Calculated properties

| Crystal | System | Method | Remark | Result |
|---|---|---|---|---|
| CaMgSi₂O₆ glass | one triplet O2 molecule | r2SCAN on r2SCAN+rVV10 geometries | not checked against measurements; a learned potential made the glass; the search can miss sites where the gas takes an electron or reacts; in some cells a lower path may be missing, or what the saddle joins is unconfirmed, or one of the path's saddles is unconfirmed, so the barrier may be too low, or the top is approximate, as no saddle converged | median permeation activation energy E_P (5 cells, maximum along the most favorable pathway through the glass, measured from the free gas) 1.80 eV; activation energy for diffusion, from the most stable site to the top of the easiest path through the glass (median of 5 cells) 1.60 eV |
| GeS₂ glass | one Ne atom, at the migration bottleneck of one glass model, centred 2.69 Å from the nearest atom before gas insertion, tightest contact 2.78 Å from guest Ne to host S | PBE0-D3(BJ) on r2SCAN+rVV10 geometries | not checked against measurements; a learned potential made the glass; the top is approximate, as no saddle converged | bottleneck energy of the easiest permeation path through the glass, relative to the permeant in vacuum 0.19 eV; diffusion energy barrier ΔE_diff (top of the easiest pathway through the glass, with the lowest-energy site as zero) 0.27 eV |